DFT results

According to r²SCAN, Cl at the (221)[1$\bar{1}$0] Σ9 STGB of fcc Ir (sitting substitutionally on Ir positions, solute excess counted as 2.25 solute atoms per nm²) has a smallest distance between an chlorine atom and any iridium atom of 2.37 Å, a Bader-analysis charge state of the chlorine solute (negative = electrons gained) of -0.32 e and a change in grain boundary normal expansion with respect to the clean boundary of 0.04 Å. At the PBEsol + Boltzmann transport with a constant relaxation time level, Re$_7$B$_3$ (space group P6$_3$mc) (DFT-r2SCAN optimised crystal structure) (remark: the same calculation in r2SCAN missed its lab check on Hall coefficients for a constant mean free path; a component's sign depends on the scattering that is assumed) shows a weak-field ordinary Hall coefficient at 295 K with the magnetic field along the a axis of -0.016 ×10⁻¹⁰ m³/C, an ordinary weak-field Hall coefficient at 295 K with the field along the c axis (negative for electron-like carriers) of -4.31 ×10⁻¹⁰ m³/C and an orientation-averaged normal Hall coefficient at 295 K (low field, negative for n-type conduction) of -1.45 ×10⁻¹⁰ m³/C. At the LAK on r2SCAN geometries level, an In atom (bonded to 5 O; 3.52 Å from the defect) at an O vacancy holding two H (charge +2; as one H on metal and a hydroxyl; the missing O was bonded to 2 Ga and 1 Zn; nearest metals Ga at 1.8 Å, Zn at 2.0 Å, Ga at 2.7 Å, Zn at 3.1 Å and Zn at 3.6 Å) in amorphous InGaZnO4 of low density (5.24 g/cm³) (remark: such values missed their lab check, which had only other elements; a learned potential made the glass) shows a C_Q(¹¹⁵In) of 160 MHz. According to PBEsol on r2SCAN+rVV10 geometries, a perovskite cell of 4 SrTiO$_3$ units with 1 of its titanium atoms replaced by hafnium ((001)-oriented film under 0% biaxial strain, space group P1, pseudocubic setting with a ≤ b) (remark: not checked against measurements; for one orientation of the dopants) has a site-averaged aa component of the Ti Born effective charge tensor of 6.55 e, an average Born effective charge of Ti along the b axis of 6.57 e, a mean Born effective charge Z*$_{cc}$ of Ti of 6.33 e, a site-averaged aa component of the O Born effective charge tensor of -3.01 e, an average Born effective charge of O along the b axis of -3.01 e and a mean Born effective charge Z*$_{cc}$ of O of -2.99 e. At the r2SCAN+rVV10 level, a vacancy of Sn beside a vacancy of S in free-standing monolayer 1T-SnS2 (remark: such values missed their lab check) shows a (+2/0) defect level above the top of the valence band of 0.67 eV, a (+2/0) defect level below the bottom of the conduction band of 1.29 eV and a (+2/0) charge transition level relative to the vacuum level of -6.45 eV. According to LAK, YCuPb (space group P6$_3$mc) (DFT-r2SCAN optimised crystal structure) has a ρ₀λ product along a (constant mean free path approximation) of 65.6 ×10⁻¹⁶ Ω m², a ρ₀λ product along c (constant mean free path approximation) of 139 ×10⁻¹⁶ Ω m² and a constant-mean-free-path ρλ (harmonic mean over the three principal axes) of 79.7 ×10⁻¹⁶ Ω m². At the ωB97M-V//PBE0-D3(BJ) level, the gas-phase reaction TaCl5 + H2 → TaHCl4 + HCl (remark: not checked against measurements) shows a heat of reaction at 298 K (ΔH, negative if exothermic) of 104.3 kJ/mol, a ΔG$_r$ at 298 K and 1 bar of 93 kJ/mol, a ΔG$_r$ at 500 K and 1 bar of 85 kJ/mol and a ΔG$_r$ at 700 K and 1 bar of 78 kJ/mol. According to HSE06, a Be substitutional (Be$_{C}$) in diamond (C) (charge-state-specific ground-state geometry) has a shift of the defect formation energy on -1.5% hydrostatic volume change, q = -1, Fermi level pinned at the valence band maximum of 180 meV, a shift of the defect formation energy on +1.5% hydrostatic volume change, q = -1, Fermi level pinned at the valence band maximum of -181 meV, a change in defect formation energy at -2% biaxial strain in the (001) plane, most favorable orientation, charge state -1, Fermi level at the VBM of 192 meV, a change in defect formation energy at +2% biaxial strain in the (001) plane, most favorable orientation, charge state -1, Fermi level at the VBM of -736 meV, a formation energy at -1% strain under [110] uniaxial stress relative to the unstrained crystal, charge state -1, energetically most favourable orientation, Fermi level at the valence band maximum of 10 meV and a formation energy at +1% strain under [110] uniaxial stress relative to the unstrained crystal, charge state -1, energetically most favourable orientation, Fermi level at the valence band maximum of -195 meV.